Computed values

ScAlN$_{2}$ [#156] / GGA-PBEsol (remark: without LO-TO splitting) / highest zone-center phonon frequency: 662 cm⁻¹
TiMoN [#119] / GGA-PBEsol / formation energy: -0.95 eV per atom